Calculated properties

triclinic W3MoTe8 (P-1, #2) / HSE12s (remark: doubtful: it includes the strain energy of another functional's geometry) / E − E(Pm ordering): 0.326 meV per atom